Calculated properties

Calculations on MoO₂Cl₂* → MoO₂Cl* + Cl* on Mo(110) precovered with 10.7 O/nm² (in-plane cell area 1.12 nm²) with harmonic transition-state theory on r2SCAN+rVV10//rev-vdW-DF2 (remark: the same calculation in rev-vdW-DF2 missed its lab check on clean surfaces' barriers; the layer rearranges into a higher form than its reference, and a lower one may exist; an adsorbed state may be short-lived; it may split as it lands; the layer has a lower arrangement that the search missed; the saddle has no imaginary mode on a rigid slab; DFT didn't follow the whole path; may be too fast, as any rise to the separated fragments isn't counted) yield a decadic logarithm of the forward rate coefficient in s⁻¹ at 200 °C of 9.7, a decadic logarithm of the forward rate coefficient in s⁻¹ at 300 °C of 10.2 and a decadic logarithm of the forward rate coefficient in s⁻¹ at 400 °C of 10.5. With harmonic transition-state theory on RPBE//rev-vdW-DF2, we obtain for the reaction CH2CCHCCH* → CHCCHCCH* + H* on Ir(100) a decadic logarithm of the forward rate coefficient in s⁻¹ at 200 °C of 6.9, a decadic logarithm of the forward rate coefficient in s⁻¹ at 300 °C of 8.0, a decadic logarithm of the forward rate coefficient in s⁻¹ at 400 °C of 8.8, a log10 of the reverse rate constant in s⁻¹ at 300 °C, per site at unit coverages of 7.1 and a reactive sticking coefficient at 300 °C (log10) of 0.0.